Calculated properties

hydroxylated bixbyite In2O3(111), with 3.4 bridging OH per nm², surface In atom (bonded to 5 O, and to N of the adsorbate; 1.2 Å below the adsorbate-free surface's top heavy atom) beside the adsorbed product of the step OH* + aniline → NHPh* + H2O, coverage 0.56 per nm²; r²SCAN on r²SCAN+rVV10 geometries (remark: the product may have lower forms); Bader atomic charge q(In) in the electronic ground state: 1.91 e; Bader charge on In in the core-hole state, including the charge of the hole: 2.33 e